Computed values

crystal & symmetry & method & remark & result \\
\hline
(001)-oriented tetragonal Mn2Pd3 surface & I4/mmm, No. 139 & r2SCAN & on (001), next to Pd & energy barrier for dissociating gaseous O2 on the surface (r²SCAN) 0.03 eV; r²SCAN barrier height ΔE‡ for dissociating adsorbed O2 0.666 eV; DFT-r2SCAN transition-state energy for bond cleavage in O2 0.03 eV; energy of dissociatively adsorbed O2 with adjacent fragments, using the r²SCAN functional -0.35 eV \\
(111)-oriented cubic PtZnGe surface & F-43m, No. 216 & r2SCAN & on the Ge side of (111), with the saddle 0.44 eV below the gas & energy barrier for dissociating gaseous O2 on the surface (r²SCAN) 0.00 eV \\